Zr2InN(0001)/Au(110), lattice match 3 / r2SCAN+rVV10 / work of interfacial separation: 4.06 J/m² / minimum distance across the interface d_min: 2.72 Å / contact potential difference Φ(Zr2InN) − Φ(Au): -0.464 eV
Pm-3m TbMg(110) on P63/mmc LiO(11-20) / r2SCAN+rVV10 (remark: this method failed a lab check: work of separation) / work of interfacial separation: 9.47 J/m²